| Crystal | Space group | Case | Method | Nuclear quadrupole splitting of Au [mm/s] | Main component Vzz of the EFG tensor at Au [×10²¹ V/m²] | EFG asymmetry parameter η at the Au site |
|---|---|---|---|---|---|---|
| Zr3Mn2Au | P4/mmm | 197Au Mössbauer spectrum | r²SCAN | -2.47 | -23.2 | 0.00 |
| tetragonal Y₅Au₂In | I4/mcm, tetragonal | 197Au Mössbauer spectrum | r²SCAN | 2.01 | 18.9 | 0.13 |